Relaxed structures from a DFT study of a Ga vacancy near the interface of SiO2 on the polar faces of Al0.25Ga0.75N

They can include metastable forms and reference structures, such as a clean host or a free molecule. Learned potentials proposed many of the starting structures, and made any amorphous part.

A periodic cell (Al20Ga58H6N75O73Si33, net moment 1 μB), relaxed in r2SCAN:
265
Lattice="11.4786 0 0 -0.4415 11.4701 0 0.8757 -0.6175 24.9292" pbc="T T T"
N 8.505 7.162 0.482
N 2.301 8.827 0.45
N 4.634 11.049 0.579
N 9.412 4.145 0.687
N 6.25 4.881 0.744
N 3.299 5.706 0.722
N 0.166 6.434 0.712
N 5.431 7.921 0.682
N 1.037 3.384 0.849
N 7.797 10.31 0.843
N 1.888 0.4 0.867
N 10.38 1.116 0.931
N 7.234 1.891 0.862
N 4.142 2.683 0.945
N 10.762 9.55 0.851
Ga 10.298 7.699 1.244
Ga 4.102 9.288 1.212
Ga 6.802 0.071 1.346
Ga 3.755 0.834 1.305
Ga 8.039 5.397 1.258
Ga 1.924 7.018 1.278
Ga 7.232 8.498 1.308
Al 1.056 10.052 1.293
Ga 9.02 2.379 1.406
Ga 2.794 3.959 1.422
Ga 11.161 4.69 1.353
Al 5.028 6.161 1.373
Al 9.496 10.839 1.448
Al 0.6 1.644 1.455
Ga 5.919 3.157 1.498
N 8.045 5.446 3.246
N 10.282 7.711 3.225
N 4.117 9.216 3.213
N 1.105 9.971 3.212
N 6.785 0.079 3.296
N 3.739 0.843 3.279
N 0.636 1.636 3.316
N 8.983 2.395 3.347
N 11.18 4.687 3.298
N 5.015 6.207 3.269
N 1.976 7.001 3.268
N 7.175 8.47 3.26
N 9.461 10.78 3.321
N 5.922 3.196 3.408
N 2.819 3.983 3.353
Ga 1.961 0.323 3.869
Ga 10.335 1.118 3.928
Ga 4.135 2.643 3.942
Ga 1.043 3.426 3.942
Ga 9.395 4.202 3.931
Al 6.33 4.967 3.923
Al 3.274 5.733 3.9
Ga 0.162 6.48 3.906
Ga 8.531 7.211 3.922
Al 5.433 7.974 3.857
Al 2.395 8.751 3.878
Ga 10.787 9.479 3.895
Ga 7.67 10.264 3.911
Ga 4.586 11.01 3.914
Ga 7.22 1.864 3.97
N 1.954 0.336 5.813
N 6.331 4.966 5.809
N 3.245 5.737 5.798
N 5.421 8.011 5.765
N 2.424 8.731 5.801
N 10.332 1.11 5.861
N 7.202 1.83 5.905
N 4.127 2.638 5.881
N 1.009 3.43 5.87
N 9.447 4.208 5.866
N 0.181 6.454 5.897
N 8.54 7.239 5.885
N 10.781 9.485 5.858
N 7.633 10.303 5.865
N 4.614 10.996 5.885
Al 11.185 4.672 6.437
Al 1.953 6.973 6.399
Al 4.162 9.242 6.448
Ga 1.084 10.026 6.431
Ga 9.435 10.782 6.432
Al 6.78 0.079 6.484
Ga 3.717 0.832 6.474
Ga 0.63 1.612 6.467
Ga 8.991 2.399 6.46
Ga 5.91 3.185 6.494
Ga 2.793 3.945 6.451
Ga 5.024 6.23 6.496
Ga 7.186 8.49 6.48
Ga 8.081 5.458 6.58
Ga 10.277 7.732 6.603
N 11.202 4.62 8.316
N 2.016 6.94 8.292
N 6.781 0.101 8.387
N 3.7 0.874 8.433
N 0.669 1.556 8.416
N 8.998 2.366 8.379
N 5.853 3.197 8.448
N 2.817 3.895 8.392
N 6.98 8.611 8.397
N 4.189 9.219 8.369
N 1.148 10.124 8.394
N 9.454 10.781 8.374
N 8.001 5.317 8.454
N 5.07 6.22 8.498
N 10.437 7.81 8.585
Ga 0.238 6.389 8.83
Al 4.124 2.655 8.943
Ga 2.396 8.741 8.904
Al 1.995 0.375 9.046
Ga 10.323 1.109 8.973
Ga 7.223 1.915 9.016
Ga 1.041 3.364 9.035
Ga 9.402 4.189 9.001
Ga 3.306 5.65 9.03
Ga 10.864 9.635 8.979
Ga 7.693 10.281 9.009
Ga 4.583 11.027 9.025
Al 6.346 4.936 9.122
Al 5.4 7.961 9.165
Ga 10.191 7.673 10.673
N 4.071 2.697 10.783
N 0.177 6.416 10.786
N 2.351 8.657 10.843
N 10.307 1.08 10.884
N 9.436 4.072 10.919
N 7.695 10.264 10.931
N 1.988 0.353 11
N 7.26 1.902 10.976
N 0.987 3.277 10.99
N 3.196 5.697 11.023
N 4.539 10.999 11.026
N 6.293 4.9 11.102
N 10.815 9.531 11.051
Al 1.865 6.926 11.178
N 5.324 8.05 11.154
Ga 6.795 0.11 11.527
Ga 3.8 0.972 11.518
Ga 11.186 4.644 11.501
Ga 9.439 10.792 11.532
Al 0.553 1.505 11.569
Al 9.031 2.34 11.557
Ga 5.807 3.051 11.572
N 8.557 7.216 11.556
Ga 1.164 10.009 11.563
Ga 2.741 3.864 11.659
Ga 8.122 5.282 11.681
Ga 7.137 8.574 11.723
Al 3.925 9.317 11.654
Ga 4.962 6.179 11.812
H 8.847 7.315 12.54
O 5.054 1.95 13.033
O 2.659 9.735 13.096
O 11.726 0.9 13.187
O 9.348 2.121 13.25
H 2.785 3.778 13.179
O 11.326 5.195 13.219
O 6.973 -0.006 13.303
O 8.624 5.026 13.407
O 7.448 8.949 13.498
O 4.986 6.026 13.641
O 9.089 11.021 13.792
Si 10.313 1.061 13.971
Si 7.487 10.446 14.079
Si 10.032 5.205 14.163
Si 5.193 2.271 14.637
O 3.273 7.702 14.604
O 6.366 3.414 14.748
Si 3.003 9.284 14.67
O 4.39 10.063 14.881
Si 4.13 6.362 14.965
O 9.962 6.625 15.004
O 3.725 2.729 15.133
O 10.22 4.076 15.291
O 2.98 5.242 15.252
O 10.638 1.479 15.496
O 5.586 1.031 15.583
O 6.896 10.513 15.595
O 1.173 3.224 15.706
Si 2.698 3.755 15.833
O 1.897 9.553 15.817
O 7.704 5.625 15.853
Si 5.341 10.929 15.866
Si 11.087 2.96 16.034
Si 7.108 4.095 16.03
Si 8.901 6.711 16.216
O 5.022 6.603 16.336
O 8.623 8.31 16.485
O 10.935 9.653 16.631
O 8.148 3.047 16.694
O 5.92 4.284 17.124
Si 0.98 9.396 17.163
Si 9.48 9.414 17.33
O 4.815 10.558 17.34
O 3.005 3.784 17.397
O 10.626 3.041 17.595
O 8.649 10.783 17.602
Si 5.585 5.779 17.654
O 9.461 6.202 17.655
O 1.086 7.934 17.903
Si 9.055 2.983 18.051
O 1.443 10.537 18.239
O 6.924 6.312 18.451
O 4.401 5.64 18.736
Si 3.143 4.612 18.756
O 9.868 8.922 18.829
Si 5.354 -0.464 18.894
Si 8.467 0.051 18.93
O 8.818 1.615 18.855
Si 8.441 5.812 18.863
O 8.579 4.201 19.022
O 1.833 5.541 18.964
O 6.896 -0.109 19.108
O 4.495 0.899 19.116
Si 1.389 7.066 19.269
Si 1.687 -0.373 19.766
O 3.395 3.437 19.823
O 4.443 9.73 19.795
O 2.107 1.175 19.969
O 2.613 7.808 20.015
Si 3.589 1.856 20.084
O 8.918 6.522 20.227
Si 9.945 9.851 20.169
O 8.654 10.803 20.243
O 11.186 10.876 20.17
O 11.579 6.9 20.256
Si 3.268 9.103 20.726
O 2.137 10.258 20.819
Si 10.184 7.133 21.035
O 10.034 8.726 21.306
O 4.346 1.885 21.506
O 5.808 -0.266 22.073
O 3.648 8.655 22.245
O 10.092 6.449 22.531
Si 5.261 1.145 22.591
O 6.161 8.624 23.148
O 5.357 4.169 23.239
O 1.559 7.303 23.241
O 11.484 4.279 23.282
O 2.762 4.692 23.342
O 6.46 1.923 23.365
O 10.218 1.906 23.381
O 8.791 4.091 23.38
O 7.407 6.241 23.391
O 1.563 0.871 23.5
O 4.69 6.596 23.537
Ga 6.033 10.362 23.518
O 8.221 -0.577 23.564
O 8.749 8.317 23.566
Si 2.703 8.37 23.555
O 10.355 10.336 23.61
O 4.146 0.629 23.731
Ga 7.03 3.705 23.728
Ga 1.201 5.563 23.688
Si 8.966 6.729 23.668
O 2.005 9.852 23.671
Si 10.221 3.452 23.799
Si 4.212 5.064 23.85
Si 6.16 7.226 23.834
Ga 11.295 0.579 23.881
Si 2.728 -0.069 24.036
Si 8.884 9.844 23.999
H 8.073 1.246 24.765
H 1.937 2.759 24.753
H 11.583 9.024 24.759
H 5.112 2.11 24.861

A periodic cell (Al20Ga58H6N75O73Si33, charge +1), relaxed in r2SCAN:
265
Lattice="11.4786 0 0 -0.4415 11.4701 0 0.8757 -0.6175 24.9292" pbc="T T T"
N 8.498 7.169 0.48
N 2.296 8.835 0.451
N 4.628 11.057 0.58
N 9.406 4.153 0.692
N 6.243 4.89 0.747
N 3.292 5.715 0.723
N 0.159 6.444 0.711
N 5.424 7.929 0.681
N 7.791 10.316 0.847
N 1.882 0.409 0.869
N 10.374 1.124 0.934
N 7.227 1.898 0.865
N 4.135 2.692 0.946
N 1.031 3.393 0.85
N 10.755 9.557 0.852
Ga 8.032 5.406 1.249
Ga 10.291 7.708 1.234
Ga 4.096 9.296 1.205
Ga 6.796 0.077 1.339
Ga 3.749 0.842 1.297
Ga 11.156 4.701 1.345
Ga 1.917 7.028 1.271
Ga 7.225 8.505 1.298
Al 1.051 10.061 1.285
Ga 9.015 2.387 1.399
Ga 2.787 3.969 1.418
Al 5.02 6.171 1.368
Al 9.49 10.847 1.443
Al 0.595 1.653 1.45
Ga 5.912 3.165 1.493
N 8.039 5.456 3.248
N 10.275 7.722 3.224
N 4.112 9.225 3.214
N 1.099 9.981 3.211
N 6.78 0.085 3.298
N 3.734 0.851 3.278
N 0.63 1.646 3.317
N 8.977 2.404 3.349
N 11.175 4.698 3.299
N 5.008 6.216 3.269
N 1.969 7.011 3.268
N 7.169 8.477 3.26
N 9.455 10.79 3.324
N 5.915 3.202 3.409
N 2.813 3.992 3.354
Ga 1.955 0.331 3.863
Ga 10.331 1.127 3.921
Ga 4.126 2.65 3.935
Ga 1.038 3.435 3.936
Ga 9.392 4.212 3.913
Al 6.319 4.976 3.908
Al 3.266 5.743 3.894
Ga 0.158 6.492 3.896
Ga 8.526 7.224 3.909
Al 5.427 7.982 3.853
Al 2.39 8.761 3.872
Ga 10.785 9.49 3.888
Ga 7.666 10.269 3.905
Ga 4.579 11.017 3.908
Ga 7.213 1.869 3.96
N 1.947 0.347 5.812
N 6.321 4.972 5.804
N 3.237 5.749 5.797
N 5.413 8.018 5.767
N 2.417 8.744 5.801
N 10.326 1.122 5.862
N 7.197 1.836 5.905
N 4.12 2.648 5.88
N 1.002 3.442 5.87
N 9.442 4.217 5.862
N 0.173 6.469 5.897
N 8.532 7.249 5.888
N 10.774 9.497 5.858
N 7.631 10.306 5.866
N 4.608 11.006 5.884
Ga 8.982 2.406 6.446
Ga 2.787 3.957 6.446
Al 11.186 4.689 6.432
Al 1.947 6.988 6.394
Al 4.154 9.254 6.445
Ga 1.079 10.038 6.431
Ga 9.43 10.793 6.43
Al 6.772 0.082 6.48
Ga 3.711 0.84 6.468
Ga 0.627 1.623 6.464
Ga 5.901 3.187 6.479
Ga 8.07 5.466 6.522
Ga 5.011 6.242 6.49
Ga 7.169 8.501 6.501
Ga 10.28 7.747 6.601
N 11.199 4.639 8.315
N 2.007 6.957 8.29
N 6.78 0.106 8.387
N 3.699 0.887 8.43
N 0.665 1.57 8.416
N 8.986 2.388 8.374
N 5.862 3.205 8.441
N 2.814 3.911 8.39
N 7.978 5.256 8.411
N 6.991 8.596 8.406
N 4.182 9.232 8.37
N 1.142 10.136 8.397
N 9.446 10.799 8.373
N 5.064 6.231 8.498
N 10.421 7.822 8.592
Ga 0.235 6.41 8.841
Al 4.116 2.667 8.941
Ga 2.387 8.752 8.914
Ga 10.329 1.118 8.982
Ga 7.218 1.915 9.027
Ga 1.045 3.376 9.037
Ga 9.437 4.192 9.016
Ga 3.293 5.667 9.035
Ga 10.859 9.648 8.996
Ga 7.691 10.263 9.013
Ga 4.577 11.038 9.031
Al 1.995 0.387 9.053
Al 6.3 4.939 9.145
Al 5.405 7.979 9.168
Ga 10.202 7.698 10.715
N 4.074 2.714 10.779
N 0.178 6.433 10.792
N 2.347 8.672 10.85
N 10.303 1.095 10.885
N 9.434 4.089 10.919
N 7.695 10.278 10.932
N 1.991 0.372 11.003
N 7.259 1.917 10.978
N 0.984 3.293 10.989
N 3.192 5.711 11.024
N 4.537 11.014 11.026
N 6.291 4.915 11.101
N 10.816 9.553 11.062
Al 1.866 6.944 11.202
N 5.32 8.065 11.156
Ga 6.793 0.119 11.53
Ga 3.803 0.991 11.535
Ga 11.19 4.658 11.512
Al 0.553 1.518 11.573
Al 9.029 2.352 11.566
Ga 5.804 3.06 11.585
N 8.554 7.227 11.565
Ga 1.171 10.032 11.591
Ga 9.433 10.81 11.563
Ga 2.742 3.878 11.659
Ga 8.114 5.295 11.699
Ga 7.131 8.591 11.728
Al 3.922 9.334 11.662
Ga 4.954 6.199 11.821
H 8.831 7.325 12.554
O 5.041 1.955 13.028
O 2.643 9.766 13.094
O 11.725 0.9 13.183
H 2.781 3.783 13.178
O 11.327 5.216 13.223
O 6.975 0.013 13.302
O 9.358 2.137 13.252
O 8.631 5.012 13.406
O 7.443 8.963 13.499
O 4.988 6.024 13.639
O 9.087 11.033 13.773
Si 10.317 1.072 13.977
Si 7.479 10.459 14.083
Si 10.036 5.214 14.174
Si 5.183 2.28 14.64
O 3.269 7.711 14.557
O 6.36 3.419 14.735
Si 2.996 9.293 14.668
O 4.389 10.066 14.868
Si 4.119 6.373 14.958
O 9.949 6.637 14.996
O 3.715 2.745 15.123
O 2.966 5.254 15.236
O 10.223 4.082 15.29
O 10.639 1.485 15.499
O 5.57 1.035 15.577
O 6.887 10.527 15.596
O 1.168 3.231 15.707
Si 2.691 3.77 15.832
O 7.694 5.64 15.832
O 1.899 9.549 15.819
Si 5.327 10.934 15.867
Si 11.085 2.967 16.044
Si 7.097 4.11 16.02
Si 8.888 6.726 16.212
O 5.003 6.624 16.328
O 8.617 8.325 16.477
O 10.935 9.655 16.625
O 8.139 3.067 16.685
O 5.903 4.305 17.104
Si 0.976 9.398 17.166
Si 9.479 9.424 17.326
O 4.793 10.562 17.335
O 3.003 3.805 17.392
O 10.613 3.05 17.598
Si 5.572 5.798 17.646
O 9.448 6.209 17.646
O 8.652 10.796 17.593
O 1.082 7.936 17.902
Si 9.039 2.996 18.049
O 1.439 10.54 18.24
O 6.915 6.327 18.435
O 4.393 5.657 18.732
O 8.798 1.626 18.846
Si 3.139 4.625 18.758
O 9.864 8.932 18.825
Si 5.346 -0.462 18.891
Si 8.461 0.059 18.92
Si 8.428 5.824 18.858
O 8.563 4.213 19.018
O 1.825 5.546 18.972
O 6.89 -0.115 19.09
O 4.494 0.905 19.119
Si 1.381 7.072 19.272
Si 1.681 -0.364 19.765
O 3.398 3.445 19.817
O 4.438 9.734 19.794
O 2.1 1.185 19.963
O 2.602 7.816 20.021
Si 3.583 1.863 20.08
O 8.905 6.535 20.221
Si 9.938 9.862 20.166
O 8.648 10.816 20.235
O 11.182 10.882 20.173
O 11.569 6.91 20.256
Si 3.26 9.113 20.724
O 2.135 10.272 20.822
Si 10.172 7.145 21.028
O 10.018 8.736 21.305
O 4.332 1.894 21.509
O 5.811 -0.25 22.068
O 3.642 8.67 22.248
O 10.082 6.456 22.526
Si 5.252 1.156 22.588
O 6.154 8.633 23.148
O 5.349 4.176 23.24
O 1.552 7.311 23.243
O 11.479 4.282 23.287
O 2.753 4.696 23.347
O 6.449 1.934 23.369
O 10.203 1.911 23.392
O 8.787 4.105 23.388
O 7.398 6.246 23.39
O 1.557 0.883 23.507
O 4.681 6.604 23.537
Ga 6.029 10.371 23.511
O 8.215 -0.567 23.572
O 8.738 8.322 23.572
Si 2.695 8.38 23.552
O 10.351 10.34 23.618
O 4.144 0.628 23.731
Ga 7.025 3.718 23.722
Ga 1.193 5.572 23.68
Si 8.958 6.734 23.662
O 1.992 9.858 23.68
Si 10.214 3.458 23.8
Si 4.204 5.072 23.848
Si 6.152 7.233 23.83
Ga 11.289 0.585 23.875
Si 2.722 -0.062 24.035
Si 8.877 9.85 23.999
H 8.068 1.253 24.768
H 1.931 2.769 24.754
H 11.576 9.034 24.76
H 5.107 2.12 24.862

A periodic cell (Al20Ga58H6N75O73Si33, charge +2, net moment 1 μB), relaxed in r2SCAN:
265
Lattice="11.4786 0 0 -0.4415 11.4701 0 0.8757 -0.6175 24.9292" pbc="T T T"
N 2.303 8.838 0.433
N 8.521 7.193 0.504
N 4.627 11.073 0.574
N 9.426 4.174 0.704
N 3.322 5.716 0.738
N 0.183 6.442 0.709
N 5.428 7.951 0.681
N 7.231 1.93 0.838
N 6.289 4.972 0.793
N 7.787 10.336 0.848
N 1.872 0.403 0.865
N 10.369 1.129 0.931
N 4.146 2.699 0.894
N 1.045 3.392 0.855
N 10.753 9.562 0.863
Ga 4.092 9.317 1.219
Ga 6.797 0.108 1.342
Ga 3.741 0.855 1.296
Ga 8.092 5.44 1.323
Ga 1.931 7.034 1.282
Ga 10.322 7.714 1.256
Ga 7.236 8.531 1.324
Al 1.05 10.057 1.301
Ga 9.022 2.401 1.411
Ga 2.798 3.964 1.433
Ga 11.182 4.705 1.368
Al 5.025 6.215 1.42
Al 0.59 1.655 1.458
Ga 5.919 3.199 1.454
Al 9.489 10.855 1.456
N 10.289 7.727 3.235
N 4.117 9.24 3.214
N 1.106 9.987 3.216
N 6.782 0.108 3.29
N 3.735 0.868 3.266
N 0.634 1.653 3.318
N 8.984 2.416 3.349
N 11.191 4.705 3.309
N 8.059 5.471 3.284
N 5.016 6.238 3.296
N 1.981 7.02 3.27
N 7.175 8.493 3.273
N 9.459 10.798 3.328
N 5.92 3.226 3.374
N 2.826 4.001 3.356
Ga 1.96 0.341 3.874
Ga 10.336 1.134 3.934
Ga 4.141 2.662 3.94
Ga 9.414 4.212 3.937
Al 6.328 4.987 3.923
Al 3.272 5.752 3.915
Ga 0.17 6.498 3.918
Ga 8.54 7.246 3.934
Al 5.432 8.006 3.876
Al 2.395 8.771 3.887
Ga 10.79 9.501 3.903
Ga 7.668 10.297 3.915
Ga 4.582 11.038 3.914
Ga 7.215 1.894 3.961
Ga 1.05 3.437 3.95
N 1.953 0.355 5.816
N 6.33 4.983 5.814
N 3.248 5.758 5.811
N 5.42 8.036 5.781
N 2.422 8.751 5.809
N 10.333 1.128 5.867
N 7.2 1.855 5.9
N 4.13 2.658 5.879
N 1.014 3.449 5.877
N 9.456 4.22 5.875
N 0.183 6.473 5.905
N 8.541 7.266 5.909
N 10.779 9.505 5.864
N 7.631 10.33 5.869
N 4.612 11.02 5.883
Al 11.198 4.693 6.447
Al 1.953 6.995 6.412
Ga 1.081 10.047 6.446
Ga 9.436 10.802 6.441
Al 6.774 0.104 6.488
Ga 3.713 0.852 6.48
Ga 0.632 1.63 6.478
Ga 8.99 2.405 6.459
Ga 5.906 3.197 6.493
Ga 2.796 3.964 6.46
Ga 8.09 5.472 6.493
Ga 5.02 6.256 6.508
Ga 7.18 8.528 6.475
Al 4.154 9.27 6.458
Ga 10.295 7.757 6.615
N 11.209 4.644 8.328
N 2.006 6.964 8.303
N 6.773 0.129 8.391
N 3.696 0.898 8.436
N 0.668 1.577 8.425
N 8.99 2.382 8.382
N 2.823 3.92 8.399
N 7.978 5.204 8.407
N 6.955 8.661 8.404
N 4.187 9.247 8.378
N 1.13 10.138 8.408
N 9.448 10.798 8.381
N 5.868 3.228 8.451
N 5.073 6.249 8.515
N 10.397 7.81 8.602
Ga 0.23 6.418 8.862
Ga 2.386 8.764 8.924
Ga 10.33 1.118 8.992
Ga 7.219 1.926 9.042
Al 4.121 2.674 8.955
Ga 9.47 4.147 9.034
Ga 3.289 5.677 9.05
Ga 10.845 9.643 9.011
Ga 7.691 10.331 9.032
Ga 4.574 11.056 9.045
Al 1.992 0.391 9.064
Ga 1.054 3.379 9.055
Al 6.27 4.94 9.18
Al 5.369 7.992 9.199
N 4.077 2.722 10.79
N 0.183 6.438 10.812
Ga 10.215 7.704 10.767
N 10.302 1.1 10.895
N 9.435 4.097 10.933
N 2.348 8.679 10.856
N 7.694 10.289 10.944
N 1.991 0.378 11.012
N 7.258 1.926 10.993
N 0.985 3.299 11.004
N 3.195 5.718 11.036
N 4.534 11.024 11.037
N 6.289 4.923 11.118
N 10.815 9.559 11.079
Al 1.87 6.952 11.219
N 5.316 8.073 11.168
Ga 6.788 0.129 11.547
Ga 11.192 4.663 11.536
Ga 3.8 1 11.552
Al 0.552 1.522 11.587
Al 9.03 2.356 11.581
Ga 5.801 3.063 11.607
N 8.546 7.231 11.572
Ga 1.17 10.039 11.604
Ga 9.433 10.818 11.587
Ga 2.743 3.884 11.674
Ga 8.115 5.294 11.719
Ga 7.128 8.601 11.738
Al 3.916 9.346 11.674
Ga 4.953 6.205 11.842
H 8.804 7.324 12.567
O 5.031 1.952 13.043
O 2.627 9.765 13.096
O 11.719 0.894 13.193
H 2.788 3.79 13.192
O 11.311 5.227 13.243
O 6.964 0.014 13.318
O 9.355 2.137 13.265
O 8.613 5.021 13.426
O 7.439 8.964 13.506
O 4.993 6.028 13.656
O 9.079 11.033 13.78
Si 10.313 1.071 13.99
Si 7.472 10.459 14.092
Si 10.018 5.215 14.193
O 3.262 7.707 14.564
Si 5.168 2.273 14.657
Si 2.973 9.286 14.668
O 6.347 3.408 14.758
O 4.362 10.065 14.87
Si 4.115 6.372 14.97
O 9.934 6.632 15.027
O 3.701 2.738 15.139
O 2.962 5.253 15.236
O 10.2 4.072 15.3
O 10.633 1.479 15.514
O 5.552 1.026 15.593
O 6.87 10.516 15.601
O 1.153 3.235 15.704
Si 2.675 3.772 15.831
O 1.851 9.535 15.798
O 7.679 5.62 15.865
Si 5.311 10.923 15.864
Si 7.083 4.091 16.047
Si 11.074 2.966 16.052
Si 8.865 6.713 16.235
O 4.995 6.616 16.346
O 8.561 8.306 16.49
O 10.876 9.632 16.62
O 8.125 3.046 16.711
O 5.888 4.292 17.131
Si 0.923 9.372 17.137
Si 9.423 9.408 17.33
O 4.777 10.534 17.332
O 2.977 3.818 17.395
O 10.61 3.053 17.609
O 8.601 10.783 17.604
Si 5.563 5.79 17.663
O 9.432 6.214 17.676
O 1.045 7.913 17.877
Si 9.039 2.988 18.065
O 1.385 10.501 18.22
O 6.9 6.313 18.47
O 4.378 5.66 18.748
Si 3.114 4.643 18.753
O 9.805 8.911 18.83
Si 5.306 -0.432 18.865
Si 8.419 0.067 18.923
O 8.819 1.618 18.869
Si 8.416 5.81 18.881
O 8.557 4.201 19.038
O 1.809 5.565 18.99
O 6.837 -0.035 19.082
O 4.419 0.922 19.055
Si 1.357 7.091 19.262
Si 1.602 -0.371 19.72
O 1.974 1.2 19.822
O 3.351 3.452 19.815
O 4.412 9.797 19.825
Si 3.452 1.855 19.976
O 2.565 7.867 20.008
Si 9.868 9.849 20.163
O 8.571 10.793 20.241
O 11.117 10.863 20.162
O 8.895 6.497 20.265
O 11.555 6.942 20.259
Si 3.213 9.161 20.716
O 2.094 10.334 20.807
Si 10.161 7.153 21.032
O 9.957 8.736 21.316
O 4.081 1.765 21.466
O 5.886 -0.224 22.047
O 3.606 8.728 22.253
Si 5.059 1.068 22.479
O 10.129 6.495 22.556
O 6.275 1.958 23.15
O 6.108 8.628 23.13
O 1.596 7.253 23.213
O 5.419 4.028 23.344
O 11.553 4.236 23.286
O 10.171 1.921 23.421
O 8.893 4.191 23.355
O 2.81 4.617 23.363
O 7.421 6.219 23.421
O 1.526 0.88 23.507
O 4.774 6.489 23.478
Si 2.66 8.386 23.545
Ga 6.009 10.365 23.54
O 8.19 -0.565 23.572
O 8.669 8.318 23.588
O 10.326 10.335 23.607
O 4.102 0.495 23.687
Ga 1.252 5.53 23.686
Si 9.02 6.755 23.695
O 1.881 9.821 23.689
Si 10.268 3.466 23.82
Ga 7.159 4.217 23.786
Si 6.156 7.25 23.846
Ga 11.258 0.582 23.878
Si 4.244 5.003 23.884
Si 2.648 -0.107 24.04
Si 8.857 9.855 24.003
H 8.124 1.283 24.743
H 5.093 2.137 24.81
H 1.939 2.77 24.759
H 11.575 9.039 24.771
